DFT results

crystal & case & functional & remark & removal energy (at the easiest site found, with any ligands taken from the surface) [eV] \\
\hline
initially bare Al(110), after adsorbing 17.8 F per nm² & removal of one surface atom as AlF3(g), 0.90 nm² cell & r2SCAN+rVV10 & not checked against measurements; a rebuilt layer, which a real surface needn't reach; an upper bound & 4.24 \\